LiSrRhF6 (P312, no. 149) was studied in DFT-HSE06, where its theoretical least direct gap equals 4.70 eV, its theoretical band gap with spin-orbit coupling equals 4.57 eV and its theoretical least direct gap with spin-orbit coupling equals 4.57 eV.

Within DFT-r2SCAN, NdNiAl4 (Cmcm, no. 63) is found to have a reflectance (450 nm) of 55 %, a reflectance (550 nm) of 55 %, a reflectance (633 nm) of 55 % and a reflectance (650 nm) of 55 %.

Ba5AgP (P21/m, no. 11) was studied in DFT-r2SCAN, where its volume equals 46.6 Å³ per atom.

Within r2SCAN+rVV10, GeTe (Cmcm, no. 63) is found to have a hole density of states mass of 0.52 m_e, an effective density of valence states at 300 K of 9.3e+18 per cm³ and a distance to the next valence band of 0.83 eV.